Simulation summary

When oxygen replacing nitrogen adjacent to a vacancy on the boron sublattice in h-boron nitride (at the measured lattice, charge 0, spin 1, about C2v symmetry, nucleus: B with 3 N at 1.40 to 1.46 Å, 1.4 Å from the atom with the most spin, mean of 2 alike) is calculated with PBEsol on HSE06 geometries, the isotropic ¹¹B hyperfine coupling a is -4.38 MHz, the axial ¹¹B hyperfine coupling b (A∥ = a + 2b) is 3.31 MHz, the quadrupole coupling eQVzz/h of ¹¹B is 3.19 MHz and the net spin on the atom (in its Voronoi cell) is 0.008 electrons.